First-principles data

[ωB97M-V//PBE0-D3(BJ)] the gas-phase reaction HMe-amd → CH3NCCH2 + CH3NH2, HMe-amd: N,N'-dimethylacetamidine (remark: this method missed its lab check on main-group barriers): enthalpy barrier at 298 K for one step = 314.4 kJ/mol
[rev-vdW-DF2//PBE0-D3(BJ)] gas-phase reaction SiCl3OCH(CH3)2 → CH3CHCH2 + SiCl3OH (remark: the same calculation in ωB97M-V missed its lab check on main-group barriers): enthalpy barrier at 298 K for one step = 188.9 kJ/mol